Simulation summary

OH-terminated amorphous SiO2 (4.1 OH nm⁻²), reaction O-H* + HfCp(NMe2)3 → O-Hf(C5H5)(NMe2)2* + HNMe2 (HfCp(NMe2)3 = (cyclopentadienyl)tris(dimethylamido)hafnium) at a full inhibitor layer of butyltrihydroxysilane (bound by Si(nBu)(OH)3 + H* → SiC4H11O2* + H2O; 2.8 per nm²), less one molecule per cell,, A = 1.45 nm², P = 10 Pa
functional: transition-state theory on HSE06-D3(BJ)//r2SCAN+rVV10
remark: not checked against measurements; one patch of a glass that a learned potential made; the slab has a lower form; with estimated vibrations
log10(r_net / s⁻¹) per site at 150 °C, competing reactions neglected: 4.1
log10(r_net / s⁻¹) per site at 250 °C, competing reactions neglected: 3.5
log10(r_net / s⁻¹) per site at 350 °C, competing reactions neglected: 2.2

gas-phase reaction Cr(vtms)(CO)5 → Cr(vtms)(CO)4 + CO, vtms: vinyltrimethylsilane
functional: a collision-limit estimate on ωB97M(2)//PBE0-D3(BJ)
remark: not checked against measurements
upper-bound log10 k(p→∞) at 200 °C, with k in s⁻¹: 3.4
upper-bound log10 k(p→∞) at 300 °C, with k in s⁻¹: 5.9
upper-bound log10 k(p→∞) at 400 °C, with k in s⁻¹: 7.6